Computed values

B2GP-PLYP-D3(BJ)//ωB97X-D3(BJ) run on gaseous MoCl2(CO)⁺, quartet, cation of: carbonyldichloromolybdenum (remark: the doublet is spin-contaminated, so the true gap may differ much) finished: electronic energy of the doublet relative to the quartet = 0.34 eV
r2SCAN-D4//ωB97X-D3(BJ) run on gaseous RhCl(OH), name: chloro(hydroxo)rhodium (remark: the doublet is spin-contaminated, so the true gap may differ much) finished: electronic energy of the doublet relative to the quartet = 0.18 eV
PBE0-D3(BJ)//ωB97X-D3(BJ) run on gaseous MoO⁻, quartet, anion of: molybdenum monoxide (remark: the doublet is spin-contaminated, so the true gap may differ much; a ground state's spin is unsure) finished: electronic energy of the doublet relative to the quartet = 0.23 eV
B2GP-PLYP-D3(BJ)//ωB97X-D3(BJ) run on gaseous ZrCpMe⁻, quartet, anion of: (cyclopentadienyl)(methyl)zirconium (remark: a ground state's spin is unsure) finished: electronic energy of the doublet relative to the quartet = 0.05 eV
B2GP-PLYP-D3(BJ)//ωB97X-D3(BJ) run on gaseous CoCl2(PMe3), name: dichloro(trimethylphosphine)cobalt (remark: the doublet is spin-contaminated, so the true gap may differ much) finished: electronic energy of the doublet relative to the quartet = 0.60 eV
B2GP-PLYP-D3(BJ)//ωB97X-D3(BJ) run on gaseous MoCpBr⁺, quartet, cation of: bromo(cyclopentadienyl)molybdenum (remark: the doublet is spin-contaminated, so the true gap may differ much) finished: electronic energy of the doublet relative to the quartet = 0.57 eV
PBE0-D3(BJ)//ωB97X-D3(BJ) run on gaseous MoCl4(NCMe)⁻, quartet, anion of: (acetonitrile)tetrachloromolybdenum (remark: the doublet is spin-contaminated, so the true gap may differ much) finished: electronic energy of the doublet relative to the quartet = 0.50 eV
r2SCAN-D4//ωB97X-D3(BJ) run on gaseous Si(NH3)⁻, quartet, in loosely held pieces, anion of: amminesilicon (remark: the doublet is spin-contaminated, so the true gap may differ much) finished: electronic energy of the doublet relative to the quartet = 0.34 eV
ωB97M-V//ωB97X-D3(BJ) run on gaseous RuCl(NH2)⁺, quartet, cation of: amidochlororuthenium (remark: the doublet is spin-contaminated, so the true gap may differ much) finished: electronic energy of the doublet relative to the quartet = 0.28 eV
PBE0-D3(BJ)//ωB97X-D3(BJ) run on gaseous TiHCl⁻, quartet, anion of: chlorohydridotitanium (remark: a ground state's spin is unsure) finished: electronic energy of the doublet relative to the quartet = 0.26 eV
PBE0-D3(BJ)//ωB97X-D3(BJ) run on gaseous RhHCl2⁺, quartet, rearranged, cation of: dichlorohydridorhodium finished: electronic energy of the doublet relative to the quartet = 0.31 eV
B2GP-PLYP-D3(BJ)//ωB97X-D3(BJ) run on gaseous Mo(cod)⁺, quartet, cation of: (1,5-cyclooctadiene)molybdenum (remark: a ground state's spin is unsure) finished: electronic energy of the doublet relative to the quartet = -0.03 eV
B2GP-PLYP-D3(BJ)//ωB97X-D3(BJ) run on gaseous Nb(O)H⁻, quartet, anion of: hydridooxoniobium (remark: the doublet is spin-contaminated, so the true gap may differ much; a ground state's spin is unsure) finished: electronic energy of the doublet relative to the quartet = 0.05 eV
PBE0-D3(BJ)//ωB97X-D3(BJ) run on gaseous RhCp(OH2)⁻, quartet, in loosely held pieces, anion of: aqua(cyclopentadienyl)rhodium finished: electronic energy of the doublet relative to the quartet = 0.24 eV
ωB97M-V//ωB97X-D3(BJ) run on gaseous WCp, name: (cyclopentadienyl)tungsten (remark: the doublet is spin-contaminated, so the true gap may differ much; a ground state's spin is unsure; a structure keeps a stray imaginary mode) finished: electronic energy of the doublet relative to the quartet = 0.18 eV
B2GP-PLYP-D3(BJ)//ωB97X-D3(BJ) run on gaseous W(NO), name: nitrosyltungsten (remark: the doublet is spin-contaminated, so the true gap may differ much; a ground state's spin is unsure) finished: electronic energy of the doublet relative to the quartet = 0.08 eV
ωB97M-V//ωB97X-D3(BJ) run on gaseous Mo(NtBu)Br2⁻, quartet, anion of: dibromo(tert-butylimido)molybdenum (remark: a ground state's spin is unsure) finished: electronic energy of the doublet relative to the quartet = 0.01 eV
B2GP-PLYP-D3(BJ)//ωB97X-D3(BJ) run on gaseous Ru(PhEt)⁻, quartet, anion of: (ethylbenzene)ruthenium (remark: the doublet is spin-contaminated, so the true gap may differ much) finished: electronic energy of the doublet relative to the quartet = 0.41 eV
r2SCAN-D4//ωB97X-D3(BJ) run on gaseous TiCpBr⁻, quartet, anion of: bromo(cyclopentadienyl)titanium (remark: the doublet is spin-contaminated, so the true gap may differ much; a ground state's spin is unsure) finished: electronic energy of the doublet relative to the quartet = 0.33 eV
PBE0-D3(BJ)//ωB97X-D3(BJ) run on gaseous NiCl2(NMe3)⁺, quartet, in loosely held pieces, cation of: dichloro(trimethylamine)nickel (remark: the doublet is spin-contaminated, so the true gap may differ much) finished: electronic energy of the doublet relative to the quartet = 0.59 eV
ωB97M-V//ωB97X-D3(BJ) run on gaseous CoI⁻, quartet, anion of: cobalt monoiodide (remark: the doublet is spin-contaminated, so the true gap may differ much; a ground state's spin is unsure) finished: electronic energy of the doublet relative to the quartet = 0.27 eV
ωB97M-V//ωB97X-D3(BJ) run on gaseous Ti(OiPr), name: isopropoxotitanium (remark: the doublet is spin-contaminated, so the true gap may differ much; a ground state's spin is unsure) finished: electronic energy of the doublet relative to the quartet = -0.08 eV
ωB97M-V//ωB97X-D3(BJ) run on gaseous CoCp(N2)⁺, quartet, cation of: (cyclopentadienyl)(dinitrogen)cobalt (remark: the doublet is spin-contaminated, so the true gap may differ much) finished: electronic energy of the doublet relative to the quartet = 0.34 eV
B2GP-PLYP-D3(BJ)//ωB97X-D3(BJ) run on gaseous FeCpCl(CO)⁺, quartet, cation of: carbonylchloro(cyclopentadienyl)iron (remark: spin-contaminated) finished: electronic energy of the doublet relative to the quartet = 0.00 eV, E(sextet) − E(quartet) = 0.21 eV
ωB97M-V//ωB97X-D3(BJ) run on gaseous W(O)H, name: hydridooxotungsten (remark: the doublet is spin-contaminated, so the true gap may differ much) finished: electronic energy of the doublet relative to the quartet = 0.28 eV
PBE0-D3(BJ)//ωB97X-D3(BJ) run on gaseous Nb(NtBu), name: (tert-butylimido)niobium (remark: the doublet is spin-contaminated, so the true gap may differ much) finished: electronic energy of the doublet relative to the quartet = 0.41 eV
PBE0-D3(BJ)//ωB97X-D3(BJ) run on gaseous PdF2⁺, quartet, cation of: palladium difluoride (remark: a ground state's spin is unsure) finished: electronic energy of the doublet relative to the quartet = 0.13 eV
PBE0-D3(BJ)//ωB97X-D3(BJ) run on gaseous RuOCl, name: chlorooxoruthenium (remark: a ground state's spin is unsure) finished: electronic energy of the doublet relative to the quartet = 0.13 eV
PBE0-D3(BJ)//ωB97X-D3(BJ) run on gaseous ReOBr⁺, quartet, cation of: bromooxorhenium (remark: the doublet is spin-contaminated, so the true gap may differ much) finished: electronic energy of the doublet relative to the quartet = 0.42 eV
B2GP-PLYP-D3(BJ)//ωB97X-D3(BJ) run on gaseous RhBr2, name: rhodium dibromide (remark: the doublet is spin-contaminated, so the true gap may differ much) finished: electronic energy of the doublet relative to the quartet = 0.34 eV
r2SCAN-D4//ωB97X-D3(BJ) run on gaseous TiClI⁻, quartet, anion of: chloroiodotitanium (remark: a ground state's spin is unsure) finished: electronic energy of the doublet relative to the quartet = 0.31 eV
ωB97M-V//ωB97X-D3(BJ) run on gaseous OsF4⁺, quartet, cation of: osmium tetrafluoride (remark: a ground state's spin is unsure) finished: electronic energy of the doublet relative to the quartet = -0.08 eV